DFT results

C11H6ClO3P (space group P-1, No. 2) was studied in r²SCAN+D3(BJ), where its computed band gap equals 2.73 eV.